DFT results

formula & symmetry & system & theory & remark & result \\
\hline
Ti2W & I4/mmm & +1.5% biaxial strain in the (001) plane & vdW-DF2 & without LO-TO splitting & highest optical phonon frequency at Γ 262 1/cm \\
W-Mo compound W5Mo4 & I4/mmm & - & HSE & - & density of states N(E) averaged over approximately E_F ± 0.2 eV 0.366 states/eV per atom \\
Sc-Zn-Al-Ga compound Sc2Zn4AlGa3 & C222 & - & HSE & - & ΔE_f -0.3 eV/atom \\
Al2SSe2 & Cm & - & HSEsol & - & theoretical direct gap E_g,dir 2.186 eV \\
lead cadmium iodide (Pb2CdI6) & P-31m & at 3 GPa & r2SCAN+D3(BJ) & - & atomic volume 36 Å^3/atom \\
VRhGe & F-43m & - & DFT-LDA & without LO-TO splitting & highest optical phonon frequency at Γ 264 1/cm \\
niobium copper selenide (NbCuSe2) & P63mc & - & LAK & doubtful: so small a gap may close between the k-points & theoretical electronic band gap 0.0 eV \\
Mg-Y-Lu-In compound Mg2Y2LuIn & P-3m1 & - & HSE & - & density of states N(E) averaged over approximately E_F ± 0.4 eV 0.567 states/eV per atom; ω_max(Γ) of the simulation cell 240.1 1/cm; Mg2Y3In–Mg2Lu3In mixing energy (P-3m1 endmembers as reference) -7.435 meV/atom \\
Pt-Cu compound PtCu4 & I4/m & - & EAM (force field) & - & elastic constant C44 85.26 GPa; ν_H 0.339; speed of sound (longitudinal, polycrystalline) 4.240 km/s; shear sound speed (polycrystalline) 2.094 km/s; Debye temperature (elastic) 308.0 K \\
titanium gallium boride (TiGaB) & P-6m2 & -0.5% biaxial strain in the (0001) plane & r²SCAN & without LO-TO splitting & highest optical phonon frequency at Γ 654 1/cm \\
NbPdAl & I4mm & - & HSE & - & theoretical electronic band gap 0.0 eV \\
mercury zinc telluride (HgZn5Te6) & C222 & - & r²SCAN & without LO-TO splitting & highest optical phonon frequency at Γ 187 1/cm \\